{"formula": "Hg2MgSe3 (132)", "sg": "Imm2, No. 44", "case": "top layer Hg2MgSe3, then Hg2MgSe3, from the bulk band edges", "xc": "r²SCAN+rVV10", "ionization energy [eV]": 5.78}
{"formula": "tantala (211)", "sg": "Pmma, No. 51", "case": "top layer half a plane of O, then half a plane of O, half a plane of O and O, from the bulk band edges", "xc": "DFT-HSE06", "ionization energy [eV]": 9.50}
{"formula": "CdMg3Te4 (100)", "sg": "P-4m2, No. 115", "case": "top layer Mg2Te2, then MgCdTe2, from the bulk band edges", "xc": "r²SCAN+rVV10", "ionization energy [eV]": 5.91}
{"formula": "CaFe3O13P3 (001)", "sg": "P2_1/m, No. 11", "case": "top layer O, then O and P, from the bulk band edges", "xc": "DFT-HSE06", "ionization energy [eV]": 9.20}
{"formula": "Mg7NiO8", "sg": "P4/mmm", "case": "(100) surface, ending in Mg3NiO4 over Mg4O4, from the bulk band edges", "xc": "DFT-HSE06", "ionization energy [eV]": 5.83}
{"formula": "KO2Sc (10-11)", "sg": "R-3m, No. 166", "case": "top layer half a plane of K, then O, from the bulk band edges", "xc": "DFT-r2SCAN", "ionization energy [eV]": 3.20}
{"formula": "distorted perovskite strontium hafnium sulfide (100)", "case": "top layer 2 S, then Sr, from the bulk band edges", "xc": "DFT-r2SCAN", "ionization energy [eV]": 6.40}
{"formula": "AgCuCdGeSe4", "sg": "I-4", "case": "(103) surface, ending in Se over Ge, from the bulk band edges", "xc": "r²SCAN+rVV10", "ionization energy [eV]": 5.28}
{"formula": "MgNi2O3 (101)", "sg": "Immm, No. 71", "case": "top layer NiO, then MgO, from the bulk band edges", "xc": "DFT-HSE06", "ionization energy [eV]": 6.05}
{"formula": "alpha-boron trioxide (01-11)", "case": "top layer BO2, then O, from the bulk band edges", "xc": "DFT-r2SCAN", "ionization energy [eV]": 8.68}
{"formula": "B2Ca2GeO7 (101)", "sg": "P-42_1m, No. 113", "case": "top layer O (out of BO3), then Ca, BO2 (out of BO3) and GeO, from the bulk band edges", "xc": "DFT-r2SCAN", "ionization energy [eV]": 6.83}
{"formula": "hexagonal BTO (10-12)", "sg": "P6_3/mmc, No. 194", "case": "top layer 2 O, then Ba3O3 (out of Ba4O4), Ti and O, from the bulk band edges", "xc": "DFT-HSE06", "ionization energy [eV]": 5.75}
{"formula": "Cs3SmP2S8", "sg": "P21/c", "case": "(001) surface, ending in Cs over S, from the bulk band edges", "xc": "r²SCAN+rVV10", "remark": "4f levels left out", "ionization energy [eV]": 4.22}
{"formula": "MgO4Zn3 (10-1)", "sg": "Cm, No. 8", "case": "top layer MgZnO2, then Zn2O2, from the bulk band edges", "xc": "DFT-HSE06", "ionization energy [eV]": 6.54}
{"formula": "In3GaP4", "sg": "P-43m", "case": "(210) surface, ending in P over 2 In, from the bulk band edges", "xc": "DFT-HSE06", "ionization energy [eV]": 5.26}
{"formula": "Ag2GeHgSe2Te2 (001)", "sg": "C2, No. 5", "case": "top layer half a plane of Hg, then Te, from the bulk band edges", "xc": "r²SCAN+rVV10", "ionization energy [eV]": 5.02}
{"formula": "Fe3F8·2H2O", "sg": "P-1", "case": "(111) surface, ending in 2 H over O, half a plane of F and F, from the bulk band edges", "xc": "DFT-HSE06", "ionization energy [eV]": 5.82}
{"formula": "A-type lanthana (0001)", "case": "top layer O, then La, from the bulk band edges", "xc": "DFT-r2SCAN", "ionization energy [eV]": 5.65}
{"formula": "huntite-type YGa3(BO3)4", "sg": "R32", "case": "(01-12) surface, ending in O over GaBO (out of YGaB2O2), O and O, from the bulk band edges", "xc": "DFT-HSE06", "ionization energy [eV]": 8.55}
{"formula": "NaLaNiWO6", "sg": "P21/m", "case": "(001) surface, ending in half a plane of Na2O2 over WO2, from the bulk band edges", "xc": "DFT-HSE06", "ionization energy [eV]": 6.18}
{"formula": "rubidium hypophosphite (001)", "sg": "Pnma, No. 62", "case": "top layer 2 H, then Rb, from the bulk band edges", "xc": "DFT-r2SCAN", "ionization energy [eV]": 5.88}
{"formula": "MgScSe4Y (011)", "sg": "Imma, No. 74", "case": "top layer half a plane of Y, then Mg, from the bulk band edges", "xc": "r²SCAN+rVV10", "ionization energy [eV]": 5.12}
{"formula": "vanadium dioxide (100)", "sg": "Pca2_1, No. 29", "case": "top layer O, then O and V, from the bulk band edges", "xc": "r²SCAN+U", "ionization energy [eV]": 7.48}
{"formula": "Nb3O6Zr (11-20)", "sg": "R-3, No. 148", "case": "top layer O, then O, NbO and NbO, from the bulk band edges", "xc": "DFT-r2SCAN", "ionization energy [eV]": 5.15}
{"formula": "MnO4Ti (010)", "sg": "P2_1/c, No. 14", "case": "top layer 2 O, then MnTi, from the bulk band edges", "xc": "DFT-HSE06", "ionization energy [eV]": 8.57}
{"formula": "BiGaPt2Ti2 (101)", "sg": "I-42d, No. 122", "case": "top layer half a plane of Pt, then TiBi, from the bulk band edges", "xc": "DFT-HSE06", "ionization energy [eV]": 4.57}
{"formula": "Ca4GeSe5 (100)", "sg": "I4, No. 79", "case": "top layer GeSe, then CaSe, from the bulk band edges", "xc": "r²SCAN+rVV10", "ionization energy [eV]": 5.22}
{"formula": "Ba4CaS5", "sg": "R-3m", "case": "(10-17) surface, ending in half a plane of Ca over S, from the bulk band edges", "xc": "r²SCAN+rVV10", "ionization energy [eV]": 4.44}
{"formula": "AlCr5Se8 (311)", "sg": "F-43m, No. 216", "case": "top layer Se (out of 3 Se), then Se, Al, 2 Cr (out of 3 Cr) and Cr, from the bulk band edges", "xc": "DFT-r2SCAN", "ionization energy [eV]": 5.14}
{"formula": "Ge5SeTe4 (31-2)", "sg": "C2/m, No. 12", "case": "top layer Ge5SeTe4, then Ge5SeTe4, from the bulk band edges", "xc": "DFT-HSE06", "ionization energy [eV]": 4.16}
{"formula": "calcite-type vanadium borate (01-18)", "case": "top layer O, then VBO, from the bulk band edges", "xc": "DFT-HSE06", "ionization energy [eV]": 6.65}
{"formula": "AsCdGeP (110)", "sg": "I2_12_12_1, No. 24", "case": "top layer As, then CdGe, from the bulk band edges", "xc": "DFT-r2SCAN", "ionization energy [eV]": 5.13}